{"compound": "Pd9Ga2Te", "space_group": "P4/mmm", "method": "r²SCAN", "mean Bader charge (Pd) [e]": -0.19, "mean Bader charge (Ga) [e]": 0.67, "mean Bader charge (Te) [e]": 0.40}
{"compound": "ScMg2Co9", "space_group": "R-3m", "method": "r²SCAN", "mean Bader charge (Sc) [e]": 1.61, "mean Bader charge (Mg) [e]": 1.58, "mean Bader charge (Co) [e]": -0.53}
{"compound": "TlPb2PuBr8", "space_group": "P2/m", "method": "r²SCAN+U", "mean Bader charge (Tl) [e]": 0.71, "mean Bader charge (Pb) [e]": 1.24, "mean Bader charge (Pu) [e]": 1.96, "mean Bader charge (Br) [e]": -0.64}
{"compound": "Cs2Sb", "space_group": "Pnma", "method": "r²SCAN+rVV10", "mean Bader charge (Cs) [e]": 0.65, "mean Bader charge (Sb) [e]": -1.30}
{"compound": "LaPtCuIn5", "space_group": "Imm2", "method": "r²SCAN", "mean Bader charge (La) [e]": 1.57, "mean Bader charge (Pt) [e]": -1.46, "mean Bader charge (Cu) [e]": -0.55, "mean Bader charge (In) [e]": 0.09}
{"compound": "La2TeS2", "space_group": "P-3m1", "method": "r²SCAN+rVV10", "mean Bader charge (La) [e]": 1.88, "mean Bader charge (Te) [e]": -1.24, "mean Bader charge (S) [e]": -1.26}
{"compound": "SrYGa3", "space_group": "Cmcm", "method": "r²SCAN", "mean Bader charge (Sr) [e]": 1.26, "mean Bader charge (Y) [e]": 1.67, "mean Bader charge (Ga) [e]": -0.98}
{"compound": "KSrScCl6", "space_group": "P-31c", "method": "r²SCAN+rVV10", "mean Bader charge (K) [e]": 0.87, "mean Bader charge (Sr) [e]": 1.64, "mean Bader charge (Sc) [e]": 2.03, "mean Bader charge (Cl) [e]": -0.76}
{"compound": "Ca3SnCl8", "space_group": "R-3m", "method": "r²SCAN+rVV10", "mean Bader charge (Ca) [e]": 1.60, "mean Bader charge (Sn) [e]": 1.35, "mean Bader charge (Cl) [e]": -0.77}
{"compound": "Ti5In", "space_group": "P-62m", "method": "r²SCAN", "mean Bader charge (Ti) [e]": 0.28, "mean Bader charge (In) [e]": -1.41}
{"compound": "Sr2Au4Zn3Ge", "space_group": "P-4m2", "method": "r²SCAN", "mean Bader charge (Sr) [e]": 1.46, "mean Bader charge (Au) [e]": -0.97, "mean Bader charge (Zn) [e]": 0.31, "mean Bader charge (Ge) [e]": 0.03}
{"compound": "RbNaLa2Br8", "space_group": "P2/m", "method": "r²SCAN+rVV10", "mean Bader charge (Rb) [e]": 0.85, "mean Bader charge (Na) [e]": 0.88, "mean Bader charge (La) [e]": 2.03, "mean Bader charge (Br) [e]": -0.72}
{"compound": "Hf2Pt2SnGe", "space_group": "Pm", "method": "r²SCAN", "mean Bader charge (Hf) [e]": 1.84, "mean Bader charge (Pt) [e]": -1.87, "mean Bader charge (Sn) [e]": 0.17, "mean Bader charge (Ge) [e]": -0.11}
{"compound": "RbNaMg2As2", "space_group": "P4mm", "method": "r²SCAN+rVV10", "mean Bader charge (Rb) [e]": 0.72, "mean Bader charge (Na) [e]": 0.83, "mean Bader charge (Mg) [e]": 1.58, "mean Bader charge (As) [e]": -2.35}
{"compound": "Na2WMoO6", "space_group": "P2_1/c", "method": "r²SCAN+U", "mean Bader charge (Na) [e]": 0.89, "mean Bader charge (W) [e]": 3.18, "mean Bader charge (Mo) [e]": 2.45, "mean Bader charge (O) [e]": -1.24}
{"compound": "Zr4Co2In3Ga2", "space_group": "P2/m", "method": "r²SCAN", "mean Bader charge (Zr) [e]": 1.34, "mean Bader charge (Co) [e]": -1.24, "mean Bader charge (In) [e]": -0.47, "mean Bader charge (Ga) [e]": -0.73}
{"compound": "PdPtF5", "space_group": "C2/c", "method": "r²SCAN", "mean Bader charge (Pd) [e]": 1.50, "mean Bader charge (Pt) [e]": 1.37, "mean Bader charge (F) [e]": -0.57}
{"compound": "Cu2Ni3Se8", "space_group": "C2/m", "method": "r²SCAN", "mean Bader charge (Cu) [e]": 0.50, "mean Bader charge (Ni) [e]": 0.49, "mean Bader charge (Se) [e]": -0.31}
{"compound": "Ni2Ir", "space_group": "C2/m", "method": "r²SCAN", "mean Bader charge (Ni) [e]": 0.18, "mean Bader charge (Ir) [e]": -0.36}
{"compound": "Y4MnSn8", "space_group": "Pmm2", "method": "r²SCAN", "mean Bader charge (Y) [e]": 1.58, "mean Bader charge (Mn) [e]": 0.07, "mean Bader charge (Sn) [e]": -0.80}
{"compound": "Rb3LaHo2Se6", "space_group": "C2/m", "method": "r²SCAN+rVV10", "mean Bader charge (Rb) [e]": 0.79, "mean Bader charge (La) [e]": 1.85, "mean Bader charge (Ho) [e]": 1.91, "mean Bader charge (Se) [e]": -1.34}
{"compound": "Na2PtH2F8", "space_group": "C2/m", "method": "r²SCAN", "mean Bader charge (Na) [e]": 0.92, "mean Bader charge (Pt) [e]": 2.04, "mean Bader charge (H) [e]": 0.76, "mean Bader charge (F) [e]": -0.67}
{"compound": "Er(ClO4)3·H2O", "space_group": "P-1", "method": "r²SCAN", "mean Bader charge (Er) [e]": 2.39, "mean Bader charge (H) [e]": 0.65, "mean Bader charge (Cl) [e]": 3.46, "mean Bader charge (O) [e]": -1.08}
{"compound": "Ba2LaGaS5", "space_group": "P-1", "method": "r²SCAN+rVV10", "mean Bader charge (Ba) [e]": 1.51, "mean Bader charge (La) [e]": 1.91, "mean Bader charge (Ga) [e]": 1.23, "mean Bader charge (S) [e]": -1.23}
{"compound": "AcCuAsH", "space_group": "P3m1", "method": "r²SCAN", "mean Bader charge (Ac) [e]": 1.85, "mean Bader charge (Cu) [e]": 0.02, "mean Bader charge (As) [e]": -1.28, "mean Bader charge (H) [e]": -0.59}
{"compound": "Li2FeV(PO4)2", "space_group": "P2_1/m", "method": "r²SCAN+U", "mean Bader charge (Li) [e]": 0.91, "mean Bader charge (Fe) [e]": 1.53, "mean Bader charge (V) [e]": 1.58, "mean Bader charge (P) [e]": 3.86, "mean Bader charge (O) [e]": -1.58}
{"compound": "Er2ReC2", "space_group": "Pnma", "method": "r²SCAN", "mean Bader charge (Er) [e]": 1.66, "mean Bader charge (Re) [e]": 0.07, "mean Bader charge (C) [e]": -1.70}
{"compound": "ordered ScGa0.5Al0.5", "space_group": "Pmma", "method": "r²SCAN", "mean Bader charge (Sc) [e]": 1.32, "mean Bader charge (Ga) [e]": -1.44, "mean Bader charge (Al) [e]": -1.21}
{"compound": "HfNb4Mn5", "space_group": "P4/mmm", "method": "r²SCAN", "mean Bader charge (Hf) [e]": 1.16, "mean Bader charge (Nb) [e]": 0.72, "mean Bader charge (Mn) [e]": -0.81}
{"compound": "ScAuZn3", "space_group": "Imm2", "method": "r²SCAN", "mean Bader charge (Sc) [e]": 1.56, "mean Bader charge (Au) [e]": -1.25, "mean Bader charge (Zn) [e]": -0.10}
{"compound": "MnCu6Al", "space_group": "P-6m2", "method": "r²SCAN", "mean Bader charge (Mn) [e]": 0.71, "mean Bader charge (Cu) [e]": -0.38, "mean Bader charge (Al) [e]": 1.60}
{"compound": "LiTl2NbS4", "space_group": "Fddd", "method": "r²SCAN+rVV10", "mean Bader charge (Li) [e]": 0.88, "mean Bader charge (Tl) [e]": 0.65, "mean Bader charge (Nb) [e]": 1.86, "mean Bader charge (S) [e]": -1.01}